Q: What does PET-OMAD-S (machine-learned potential) give for MgCd2Al (Cmcm, orthorhombic)?
A: The shear modulus (Hill average) is 10.93 GPa, the Young's modulus (Hill average) is 30.77 GPa, the highest zone-centre vibration of the computed cell is 246.5 cm⁻¹, the Poisson's ratio (Hill average) is 0.408, the longitudinal speed of sound in a polycrystal is 3.497 km/s and the transverse speed of sound in a polycrystal is 1.381 km/s.